Crystal  Symmetry  Theory  Bulk modulus B [GPa]
Ca$_{3}$BeCo$_{16}$O$_{32}$  No. 1  r2SCAN+U  107